crystal  system  theory  remark  solution energy (taking up bixbyite Sm2O3 and giving off monoclinic HfO2) [eV per Sm]
freestanding (001)-oriented HfO2 thin film 6 cation layers thick, cut from the ferroelectric orthorhombic Pca2_1 phase  P ∥ c, 1×2 supercell of area 52 Å², 2 OH⁻/H⁺ adsorbate pairs on the +/− polar faces, 2 Sm on Hf sites plus 1 V_O, dopants in the first cation layer at the − face  r2SCAN on r2SCAN+rVV10 geometries  not checked against measurements  -0.512